Computed values

We ran transition-state theory on rev-vdW-DF2//r2SCAN+rVV10 on the reaction MoOCl4 → MoOCl3* + Cl* at a full inhibitor layer of 3-hexyne (bound by hexyne → C6H9* + ½ H2; 3.3 per nm²) on clean (110) surface of molybdenum (in-plane cell area 1.54 nm², pressure of the gas 10 Pa) (remark: not checked against measurements; the adsorbed precursor is ionized, so this holds only at about one per cell; with estimated vibrations) and found that its log10 of the site-normalised forward rate (s⁻¹) at 400 °C, reverse step neglected is 4.1.
We ran ωB97X-D3(BJ) on gaseous SiH(OH)⁺ (doublet, cation of: hydrido(hydroxo)silicon) and found that its Hirshfeld charge of the silicon atom is 0.87 e, its Hirshfeld charge of the lone H atom attached to the central Si atom is 0.06 e, its net Hirshfeld charge of the hydroxide ligand is 0.07 e, its Hirshfeld spin population on the Si atom is 0.72, its Hirshfeld spin density on the terminal H of the central Si atom is 0.17 and its integrated spin density on the OH ligand (Hirshfeld partitioning) is 0.11.